DFT results

We ran DFT (r2SCAN) on Zr2Ni3Zn (P6_3/mmc) and found that its electrons per atom (filled shells, Zr 4d) is 3.3, its band centre from the Fermi level (filled shells, Zr 4d) is -2.37 eV, its electrons per atom (filled shells, Ni 3d) is 8.8, its band centre from the Fermi level (filled shells, Ni 3d) is -2.21 eV, its electrons per atom (filled shells, Zn 3d) is 9.9 and its band centre from the Fermi level (filled shells, Zn 3d) is -7.37 eV. When Ba6Sr2RhAu (Fm-3m) is calculated with DFT (r2SCAN), the electrons per atom (filled shells, Ba 5p) is 6.0, the band centre from the Fermi level (filled shells, Ba 5p) is -14.29 eV, the electrons per atom (filled shells, Rh 4d) is 9.1, the band centre from the Fermi level (filled shells, Rh 4d) is -1.83 eV, the electrons per atom (filled shells, Au 5d) is 9.9 and the band centre from the Fermi level (filled shells, Au 5d) is -4.70 eV. We ran r²SCAN+U on RbAg4Cu3F12 (Im-3) and found that its electrons per atom (filled shells, Rb 4p) is 6.0, its band centre from the Fermi level (filled shells, Rb 4p) is -9.75 eV, its electrons per atom (filled shells, Ag 4d) is 9.8, its band centre from the Fermi level (filled shells, Ag 4d) is -1.56 eV, its electrons per atom (filled shells, Cu 3d) is 9.1 and its band centre from the Fermi level (filled shells, Cu 3d) is -4.15 eV. When Sc4Rh3Ge (Pmmm) is calculated with DFT (r2SCAN), the electrons per atom (filled shells, Sc 3d) is 1.8, the band centre from the Fermi level (filled shells, Sc 3d) is -2.62 eV, the electrons per atom (filled shells, Rh 4d) is 8.4, the band centre from the Fermi level (filled shells, Rh 4d) is -2.85 eV, the electrons per atom (filled shells, Ge 4s) is 1.5 and the band centre from the Fermi level (filled shells, Ge 4s) is -9.15 eV. We ran r²SCAN+U on calcite-type CrBO3 and found that its electrons per atom (filled shells, Cr 3d) is 4.0, its band centre from the valence band top (filled shells, Cr 3d) is -2.45 eV, its electrons per atom (filled shells, B 2p) is 1.0, its band centre from the valence band top (filled shells, B 2p) is -5.80 eV, its electrons per atom (filled shells, O 2p) is 5.0 and its band centre from the valence band top (filled shells, O 2p) is -4.16 eV. We ran r²SCAN+rVV10 on N3S4O2F (P2_1/c) and found that its electrons per atom (filled shells, N 2p) is 3.6, its band centre from the valence band top (filled shells, N 2p) is -3.63 eV, its electrons per atom (filled shells, S 3p) is 2.6, its band centre from the valence band top (filled shells, S 3p) is -4.70 eV, its electrons per atom (filled shells, O 2p) is 4.8 and its band centre from the valence band top (filled shells, O 2p) is -3.73 eV. When LuIrSi (Pnma) is calculated with DFT (r2SCAN), the electrons per atom (filled shells, Si 3p) is 2.9 and the band centre from the Fermi level (filled shells, Si 3p) is -3.93 eV. When Eu2GeO4(CO3) (P-1) is calculated with DFT (r2SCAN), the electrons per atom (filled shells, Ge 4p) is 1.0, the band centre from the valence band top (filled shells, Ge 4p) is -4.11 eV, the electrons per atom (filled shells, C 2p) is 1.4, the band centre from the valence band top (filled shells, C 2p) is -6.06 eV, the electrons per atom (filled shells, O 2p) is 4.8 and the band centre from the valence band top (filled shells, O 2p) is -2.70 eV. We ran DFT (r2SCAN) on La2PtAu3Sn4 (P-4m2) and found that its electrons per atom (filled shells, Au 5d) is 9.6, its band centre from the Fermi level (filled shells, Au 5d) is -5.32 eV, its electrons per atom (filled shells, Sn 5s) is 1.5, its band centre from the Fermi level (filled shells, Sn 5s) is -7.71 eV, its electrons per atom (filled shells, Sn 5p) is 2.8 and its band centre from the Fermi level (filled shells, Sn 5p) is -3.37 eV. When BaPtSb (P6_3/mmc) is calculated with r²SCAN+rVV10, the electrons per atom (filled shells, Sb 5p) is 4.1 and the band centre from the Fermi level (filled shells, Sb 5p) is -2.53 eV. We ran r²SCAN+rVV10 on C10H28ClN5O11S (C2) and found that its electrons per atom (filled shells, C 2p) is 2.7, its band centre from the valence band top (filled shells, C 2p) is -4.91 eV, its electrons per atom (filled shells, H 1s) is 0.6, its band centre from the valence band top (filled shells, H 1s) is -5.83 eV, its electrons per atom (filled shells, O 2p) is 4.7 and its band centre from the valence band top (filled shells, O 2p) is -3.15 eV. We ran DFT (r2SCAN) on Co4GaGe3 (R3) and found that its electrons per atom (filled shells, Co 3d) is 8.0, its band centre from the Fermi level (filled shells, Co 3d) is -2.29 eV, its electrons per atom (filled shells, Ga 4s) is 1.2, its band centre from the Fermi level (filled shells, Ga 4s) is -7.47 eV, its electrons per atom (filled shells, Ga 4p) is 2.3 and its band centre from the Fermi level (filled shells, Ga 4p) is -4.94 eV. When NaCaSb (P-62m) is calculated with r²SCAN+rVV10, the electrons per atom (filled shells, Sb 5s) is 1.7, the band centre from the valence band top (filled shells, Sb 5s) is -8.33 eV, the electrons per atom (filled shells, Sb 5p) is 4.9 and the band centre from the valence band top (filled shells, Sb 5p) is -1.41 eV. We ran DFT (r2SCAN) on Y3Zn3In2 (Cmcm) and found that its electrons per atom (filled shells, Y 4d) is 2.2, its band centre from the Fermi level (filled shells, Y 4d) is -1.65 eV, its electrons per atom (filled shells, Zn 3d) is 9.9, its band centre from the Fermi level (filled shells, Zn 3d) is -7.28 eV, its electrons per atom (filled shells, In 5s) is 1.3 and its band centre from the Fermi level (filled shells, In 5s) is -5.87 eV. When Mg2Pt9Sb (P4/mmm) is calculated with DFT (r2SCAN), the electrons per atom (filled shells, Pt 5d) is 9.1, the band centre from the Fermi level (filled shells, Pt 5d) is -3.36 eV, the electrons per atom (filled shells, Sb 5s) is 1.7, the band centre from the Fermi level (filled shells, Sb 5s) is -9.93 eV, the electrons per atom (filled shells, Sb 5p) is 3.0 and the band centre from the Fermi level (filled shells, Sb 5p) is -5.77 eV. We ran r²SCAN+rVV10 on C3H18N3Na3O9S3 (R-3) and found that its electrons per atom (filled shells, C 2p) is 2.0, its band centre from the valence band top (filled shells, C 2p) is -5.74 eV, its electrons per atom (filled shells, O 2p) is 5.0, its band centre from the valence band top (filled shells, O 2p) is -4.19 eV, its electrons per atom (filled shells, N 2p) is 3.6 and its band centre from the valence band top (filled shells, N 2p) is -4.13 eV. When Na3MnRh3S8 (R-3m) is calculated with DFT (r2SCAN), the electrons per atom (filled shells, Mn 3d) is 5.2, the band centre from the valence band top (filled shells, Mn 3d) is -3.37 eV, the electrons per atom (filled shells, Rh 4d) is 7.8, the band centre from the valence band top (filled shells, Rh 4d) is -2.41 eV, the electrons per atom (filled shells, S 3p) is 4.6 and the band centre from the valence band top (filled shells, S 3p) is -3.18 eV. We ran r²SCAN+rVV10 on C20H18I2N2O6Pd (P-1) and found that its electrons per atom (filled shells, C 2p) is 2.6, its band centre from the valence band top (filled shells, C 2p) is -5.37 eV, its electrons per atom (filled shells, O 2p) is 4.5, its band centre from the valence band top (filled shells, O 2p) is -4.27 eV, its electrons per atom (filled shells, I 5p) is 5.4 and its band centre from the valence band top (filled shells, I 5p) is -0.94 eV. When ScCoRhIn (F-43m) is calculated with DFT (r2SCAN), the electrons per atom (filled shells, In 5s) is 1.2, the band centre from the Fermi level (filled shells, In 5s) is -6.34 eV, the electrons per atom (filled shells, In 5p) is 2.5 and the band centre from the Fermi level (filled shells, In 5p) is -2.86 eV. We ran DFT (r2SCAN) on Zr2Ru5InB2 (P4/mbm) and found that its electrons per atom (filled shells, In 5p) is 2.2, its band centre from the Fermi level (filled shells, In 5p) is -3.08 eV, its electrons per atom (filled shells, B 2p) is 2.4 and its band centre from the Fermi level (filled shells, B 2p) is -3.92 eV. When C7H9NO3 (P212121) is calculated with r²SCAN+rVV10, the electrons per atom (filled shells, C 2p) is 2.8, the band centre from the valence band top (filled shells, C 2p) is -4.64 eV, the electrons per atom (filled shells, H 1s) is 0.7, the band centre from the valence band top (filled shells, H 1s) is -5.06 eV, the electrons per atom (filled shells, O 2p) is 4.4 and the band centre from the valence band top (filled shells, O 2p) is -3.50 eV. We ran r²SCAN+rVV10 on C10H6Cl4O2P2 (P2_1) and found that its electrons per atom (filled shells, O 2p) is 4.9, its band centre from the valence band top (filled shells, O 2p) is -2.86 eV, its electrons per atom (filled shells, Cl 3p) is 5.2 and its band centre from the valence band top (filled shells, Cl 3p) is -3.09 eV. We ran r²SCAN+rVV10 on C18H6Ca3O12 (R-3) and found that its electrons per atom (filled shells, H 1s) is 0.7, its band centre from the valence band top (filled shells, H 1s) is -5.05 eV, its electrons per atom (filled shells, C 2p) is 2.5, its band centre from the valence band top (filled shells, C 2p) is -4.45 eV, its electrons per atom (filled shells, O 2p) is 4.8 and its band centre from the valence band top (filled shells, O 2p) is -2.64 eV. When Sr2AgAu2 (Immm) is calculated with DFT (r2SCAN), the electrons per atom (filled shells, Ag 4d) is 9.9, the band centre from the Fermi level (filled shells, Ag 4d) is -4.71 eV, the electrons per atom (filled shells, Au 5d) is 9.8 and the band centre from the Fermi level (filled shells, Au 5d) is -4.61 eV. When Na6Ni3MnSb2O12 (P2) is calculated with r²SCAN+U, the electrons per atom (filled shells, Ni 3d) is 8.2, the band centre from the valence band top (filled shells, Ni 3d) is -3.63 eV, the electrons per atom (filled shells, Mn 3d) is 5.2, the band centre from the valence band top (filled shells, Mn 3d) is -2.41 eV, the electrons per atom (filled shells, Sb 5s) is 0.7 and the band centre from the valence band top (filled shells, Sb 5s) is -8.99 eV. When Rb3ScSb2Te6 (C2/m) is calculated with r²SCAN+rVV10, the electrons per atom (filled shells, Rb 4p) is 6.0, the band centre from the valence band top (filled shells, Rb 4p) is -11.52 eV, the electrons per atom (filled shells, Sc 3d) is 1.6, the band centre from the valence band top (filled shells, Sc 3d) is -1.78 eV, the electrons per atom (filled shells, Sb 5s) is 2.0 and the band centre from the valence band top (filled shells, Sb 5s) is -8.37 eV. When ZnInF5 (C2/c) is calculated with DFT (r2SCAN), the electrons per atom (filled shells, Zn 3d) is 9.9, the band centre from the valence band top (filled shells, Zn 3d) is -2.72 eV, the electrons per atom (filled shells, In 5s) is 0.4, the band centre from the valence band top (filled shells, In 5s) is -5.20 eV, the electrons per atom (filled shells, In 5p) is 0.5 and the band centre from the valence band top (filled shells, In 5p) is -3.40 eV. We ran DFT (r2SCAN) on CsBrF4 (Immm) and found that its electrons per atom (filled shells, Cs 5p) is 6.0, its band centre from the valence band top (filled shells, Cs 5p) is -5.69 eV, its electrons per atom (filled shells, Br 4p) is 3.3, its band centre from the valence band top (filled shells, Br 4p) is -4.09 eV, its electrons per atom (filled shells, F 2p) is 5.5 and its band centre from the valence band top (filled shells, F 2p) is -3.06 eV. We ran DFT (r2SCAN) on Y2C2Te (C2/c) and found that its electrons per atom (filled shells, Te 5p) is 4.6 and its band centre from the Fermi level (filled shells, Te 5p) is -3.23 eV. We ran r²SCAN+rVV10 on RbCuCdSe2 (Cmme) and found that its electrons per atom (filled shells, Se 4p) is 5.1 and its band centre from the valence band top (filled shells, Se 4p) is -2.30 eV. When LaMnIrSi2 (I-4m2) is calculated with DFT (r2SCAN), the electrons per atom (filled shells, La 5d) is 2.4, the band centre from the Fermi level (filled shells, La 5d) is -2.95 eV, the electrons per atom (filled shells, La 4f) is 0.2, the band centre from the Fermi level (filled shells, La 4f) is -2.27 eV, the electrons per atom (filled shells, Mn 3d) is 5.6 and the band centre from the Fermi level (filled shells, Mn 3d) is -3.02 eV. When La2PtZn2 (C2/m) is calculated with DFT (r2SCAN), the electrons per atom (filled shells, Zn 3d) is 9.9 and the band centre from the Fermi level (filled shells, Zn 3d) is -7.41 eV.